DFT results

Crystal  Space group  System  Method  Cleavage energy [J/m²]
Zn2In2S5  R3m  sheet, 2 layers  vdW-DF-cx  0.93
CBiO3  R-3m  sheet, 2 layers  HSE06+D3  0.27
rhombohedral indium monosulfide  R3̄m, No. 166  2D sheet, 2 layers  r2SCAN+D3(BJ)  0.27
alpha-SnO  P4/nmm  sheet, 3 layers  r2SCAN+D3(BJ)  0.50
monoclinic PtZrHfSe₆  Cm, No. 8  2D sheet, 2 layers  r2SCAN+rVV10  0.34
orthorhombic NbO₂I  Pnma, No. 62  2D sheet, 1 layer  r2SCAN+rVV10  0.25
monoclinic Pd₂GeO₆  C2/m, No. 12  2D sheet, 1 layer  SevenNet-0+D3(BJ) (machine-learned potential)  0.21
triclinic In₂AlSe₃  P1, No. 1  2D sheet, 2 layers  HSE06+D3  0.18
1T-titanium disulfide  -  2D sheet, 1 layer  rev-vdW-DF2  0.39
monoclinic ReMoS₄  Pm, No. 6  2D sheet, 1 layer  r2SCAN+D3(BJ)  0.45
monoclinic ZrHf₂S₄Te₂  C2/m, No. 12  2D sheet, 2 layers  r2SCAN+D3(BJ)  0.32
orthorhombic germanium monoxide  Pmn2₁, No. 31  2D sheet, 2 layers  rVV10  0.44